DFT results

Calculations on La₂SiTe (space group P6₃/mmc, No. 194) with r2SCAN+rVV10 yield an interband contribution to ε_2 at 0.5 eV of 12, an interband contribution to ε_2 at 0.75 eV of 10, an interband contribution to ε_2 at 1 eV of 11, an interband contribution to ε_2 at 1.25 eV of 9.6, an interband contribution to ε_2 at 1.5 eV of 12 and an interband contribution to ε_2 at 2 eV of 7.0.

Calculations on Fe₂MgSbO₆ (space group P1, No. 1) with r2SCAN+U yield a mean Bader atomic volume of magnesium of 4.7 Å3, a mean Bader atomic volume of iron of 8.8 Å3, a mean Bader atomic volume of antimony of 9.1 Å3 and a mean Bader atomic volume of oxygen of 12.8 Å3.